Computed values

When triclinic C15H18N2O4 [No. 2] is calculated with HSE06, the computed band gap is 2.65 eV.
When monoclinic Sc6GeP2Se3 [No. 12] is calculated with r²SCAN, the Sc-3d N(EF) per eV per Sc atom is 0.57, the Ge-4s N(EF) per eV per Ge atom is 0.003, the Ge-4p N(EF) per eV per Ge atom is 0.11, the P-3p N(EF) per eV per P atom is 0.051 and the Se-4p N(EF) per eV per Se atom is 0.064.